{"compound": "ordered MnS₀.₅Te₀.₅", "space_group": "P3m1", "method": "PET-OMat-S (machine-learned potential)", "remark": "not the ground state", "formation energy [eV per atom]": -0.26}
{"compound": "WS₂", "space_group": "Pa3̄", "method": "AM05", "remark": "doubtful: it includes the strain energy of another functional's geometry", "formation energy [eV per atom]": -0.27, "measured": "WS2 (P63/mmc): formation enthalpy -259.41 kJ/mol (298 K)"}
{"compound": "ordered Ni₂Sn₀.₅Si₀.₅", "space_group": "P6̄m2", "method": "SevenNet-l3i5 (machine-learned potential)", "formation energy [eV per atom]": -0.28}
{"compound": "Li₂CrO₄", "space_group": "Cmcm", "method": "DFT-PBEsol", "formation energy [eV per atom]": -2.05, "measured": "Li2CrO4 (R-3): formation enthalpy -331.9 kcal/mol (298 K)"}
{"compound": "SrCaPt₃O₈", "space_group": "R3m", "method": "DFT-r2SCAN", "remark": "doubtful: it includes the strain energy of another functional's geometry", "formation energy [eV per atom]": -1.51}
{"compound": "CrOsO₆", "space_group": "P4/mbm", "method": "DFT-PBEsol", "formation energy [eV per atom]": -1.22}
{"compound": "BiNbTe₄", "space_group": "P2₁/m", "method": "PET-MAD-S 1.6 (machine-learned potential)", "formation energy [eV per atom]": -0.25}
{"compound": "Ti₃Si₃N₈", "space_group": "P6̄", "method": "DFT-PBE", "remark": "doubtful: it includes the strain energy of another functional's geometry", "formation energy [eV per atom]": -1.15}
{"compound": "AgAuSe", "space_group": "Fddd", "method": "PET-OMAD-S (machine-learned potential)", "formation energy [eV per atom]": 0.03}
{"compound": "TaW₂ReS₈", "space_group": "P2/m", "method": "DFT-r2SCAN", "remark": "doubtful: it includes the strain energy of another functional's geometry", "formation energy [eV per atom]": -0.65}
{"compound": "Ga5AlN6", "space_group": "P3m1", "method": "DFT-PBEsol", "formation energy [eV per atom]": -0.75}
{"compound": "HgCdSeTe", "space_group": "P3m1", "method": "DFT-PBEsol", "formation energy [eV per atom]": -0.33}
{"compound": "CuCo₂AlO₄", "space_group": "C2/m", "method": "DFT (LDA)", "formation energy [eV per atom]": -1.29}
{"compound": "GaBNAs", "space_group": "R3m", "method": "DFT-PBE", "remark": "doubtful: it includes the strain energy of another functional's geometry", "formation energy [eV per atom]": -0.23}
{"compound": "PbSnCdS₃", "space_group": "I4mm", "method": "RPBE", "remark": "doubtful: it includes the strain energy of another functional's geometry", "formation energy [eV per atom]": -0.46}
{"compound": "Nb2CN", "space_group": "Imma", "method": "DFT-PBE", "remark": "doubtful: it includes the strain energy of another functional's geometry", "formation energy [eV per atom]": -0.85}
{"compound": "AgAlTe2", "space_group": "R-3m", "method": "PET-MAD-S 1.6 (machine-learned potential)", "formation energy [eV per atom]": -0.30}
{"compound": "Ca₅Ga₂As₆", "space_group": "Pbam", "method": "rev-vdW-DF2", "remark": "doubtful: it includes the strain energy of another functional's geometry", "formation energy [eV per atom]": -0.99}
{"compound": "TiWO₅", "space_group": "Amm2", "method": "DFT-PBE", "formation energy [eV per atom]": -2.44}
{"compound": "PtPd₃Si₄", "space_group": "P4mm", "method": "PET-OMat-S (machine-learned potential)", "formation energy [eV per atom]": -0.51}
{"compound": "Ba₂P", "space_group": "R3̄m", "method": "PET-OMAD-S (machine-learned potential)", "remark": "doubtful: it includes the strain energy of another functional's geometry", "formation energy [eV per atom]": -0.82}
{"compound": "TaVC2", "space_group": "R-3m", "method": "DFT-PBEsol", "formation energy [eV per atom]": -0.57}
{"compound": "NbMoN₂Br₂", "space_group": "P6̄m2", "method": "SevenNet-l3i5 (machine-learned potential)", "remark": "doubtful: it includes the strain energy of another functional's geometry", "formation energy [eV per atom]": 0.08}
{"compound": "HfRu₂IrO₈", "space_group": "Pmmm", "method": "DFT-PBE", "formation energy [eV per atom]": -1.54}
{"compound": "Ba₂TaOsO₆", "space_group": "P4/mmm", "method": "DFT-r2SCAN", "formation energy [eV per atom]": -2.64}
{"compound": "Si6C5Ge", "space_group": "P31m", "method": "MACE-MPA-0 (machine-learned potential)", "formation energy [eV per atom]": 0.03}
{"compound": "SnGePb12", "space_group": "R3m", "method": "PET-OMat-S (machine-learned potential)", "formation energy [eV per atom]": 0.28}
{"compound": "ordered Sn₀.₆₂₅Ge₀.₃₇₅", "space_group": "Cm", "system": "ordering with Cm symmetry, 50% of pairs unlike", "method": "DFT-PBEsol", "formation energy [eV per atom]": 0.07}
{"compound": "CsGeI3", "space_group": "P21/m", "method": "DFT-PBEsol", "formation energy [eV per atom]": -1.18}
{"compound": "YAlN₂", "space_group": "P4/mmm", "method": "PET-OMat-S (machine-learned potential)", "formation energy [eV per atom]": -1.08}
{"compound": "PbCP₂H₅I₃", "space_group": "Amm2", "method": "LAK", "remark": "doubtful: it includes the strain energy of another functional's geometry", "formation energy [eV per atom]": -0.13}
{"compound": "La2GeBr2", "space_group": "R-3m", "method": "DFT (LDA)", "remark": "doubtful: it includes the strain energy of another functional's geometry", "formation energy [eV per atom]": -1.66}